Task: estimate the r2SCAN+D3(BJ)-ATM+SOC result for Ag1 Cl4 Cs2 I2 Li3 in No. 1 (remark: doubtful: it includes the strain energy of another functional's geometry).
Answer: alloy formation enthalpy from the P21/m parent compounds CsLi$_2$Cl$_2$I and CsAg$_2$Cl$_2$I 5.926 meV per atom